Simulation summary

DD-PBE0 on HSE06 geometries gives the vacancy-F pair (V_{O}–F_{O}) in α-quartz GeO2 (charge 0, spin 1/2, about C1 symmetry, nucleus: Ge with 3 O at 1.78 to 1.79 Å, with the most spin) (remark: this charge is never the stable one) a CQ(⁷³Ge) of 28.3 MHz and a Voronoi spin population of the atom of 0.321 electrons.